DFT results

- AlPoAt in P21/c: r2SCAN+rVV10 mean Bader basin volume V_Bader of Al 10.2 Å3, mean Bader basin volume V_Bader of Po 50.3 Å3, mean Bader basin volume V_Bader of At 55.2 Å3
- Ti5Ga3S in P63/mcm: r²SCAN mean Bader basin volume V_Bader of Ti 11.6 Å3, mean Bader basin volume V_Bader of Ga 22.3 Å3, mean Bader basin volume V_Bader of S 17.5 Å3
- MgFeV(P2O7)2 in P1: r2SCAN+U mean Bader basin volume V_Bader of Mg 5.5 Å3, mean Bader basin volume V_Bader of Fe 7.7 Å3, mean Bader basin volume V_Bader of V 8.1 Å3, mean Bader basin volume V_Bader of P 2.8 Å3, mean Bader basin volume V_Bader of O 15.8 Å3
- LaAcTh2As4 in P2/m: r2SCAN+rVV10 mean Bader basin volume V_Bader of La 23.6 Å3, mean Bader basin volume V_Bader of Ac 26.1 Å3, mean Bader basin volume V_Bader of Th 23.8 Å3, mean Bader basin volume V_Bader of As 33.3 Å3
- Ba2Ir2In in Immm: r²SCAN mean Bader basin volume V_Bader of Ba 26.6 Å3, mean Bader basin volume V_Bader of Ir 28.5 Å3, mean Bader basin volume V_Bader of In 24.9 Å3
- Cs3KAu2O in Immm: r²SCAN mean Bader basin volume V_Bader of Cs 39.6 Å3, mean Bader basin volume V_Bader of K 22.6 Å3, mean Bader basin volume V_Bader of Au 52.8 Å3, mean Bader basin volume V_Bader of O 19.5 Å3
- Zr5Al3 in P63/mcm: r²SCAN mean Bader basin volume V_Bader of Zr 18.9 Å3, mean Bader basin volume V_Bader of Al 24.1 Å3
- KTi(SO4)2·H2O in P21/m: r2SCAN+U mean Bader basin volume V_Bader of K 19.1 Å3, mean Bader basin volume V_Bader of Ti 8.2 Å3, mean Bader basin volume V_Bader of H 1.8 Å3, mean Bader basin volume V_Bader of S 3.5 Å3, mean Bader basin volume V_Bader of O 15.5 Å3
- Ca2La2CuTi3O12 in P4/mmm: r2SCAN+U mean Bader basin volume V_Bader of Ca 13.3 Å3, mean Bader basin volume V_Bader of La 17.2 Å3, mean Bader basin volume V_Bader of Cu 8.6 Å3, mean Bader basin volume V_Bader of Ti 6.7 Å3, mean Bader basin volume V_Bader of O 13.1 Å3
- ordered Cs0.25K0.25Na0.5Li3SiO4 in I4/m: r²SCAN mean Bader basin volume V_Bader of Cs 29.4 Å3, mean Bader basin volume V_Bader of K 16.4 Å3, mean Bader basin volume V_Bader of Na 8.0 Å3, mean Bader basin volume V_Bader of Li 3.0 Å3, mean Bader basin volume V_Bader of Si 2.8 Å3, mean Bader basin volume V_Bader of O 17.2 Å3
- ordered SrHf0.75Zr0.25O3 in P-1: r²SCAN mean Bader basin volume V_Bader of Sr 16.3 Å3, mean Bader basin volume V_Bader of Hf 9.8 Å3, mean Bader basin volume V_Bader of Zr 9.9 Å3, mean Bader basin volume V_Bader of O 14.1 Å3
- Ni2Te3 in R-3m: r2SCAN+rVV10 mean Bader basin volume V_Bader of Ni 12.4 Å3, mean Bader basin volume V_Bader of Te 27.4 Å3